Calculated properties

Fe3Ni4Al8 (Pm-3m), neutral Fe vacancy
functional: r2SCAN meta-GGA
change of the net moment by a vacancy: -1.96 μB